Within r2SCAN, Al10Ga3O17 in C2/m is found to have a magnetization M of 0.0 μB per atom.
BaSiAs2S6 in P21/c was studied in r2SCAN, where its magnetization M equals 0.0 μB per atom.
Within r²SCAN+rVV10, Zn2GaO6N in P-62m is found to have a magnetization M of 0.0 μB per atom.
CuAuSe in Pbcm was studied in r²SCAN+rVV10, where its magnetization M equals 0.0 μB per atom.
CuGe2O5 in Pnnm was studied in r2SCAN, where its magnetization M equals 0.0 μB per atom.
Zn8Cd14Ag22S9 in P-4m2 was studied in r²SCAN+rVV10, where its magnetization M equals 0.0 μB per atom.
Within r²SCAN+rVV10, Bi2Sb3P3 in P4/mmm is found to have a magnetization M of 0.0 μB per atom.
Within r2SCAN, SnBi2CaO8 in P2 is found to have a magnetization M of 0.0 μB per atom.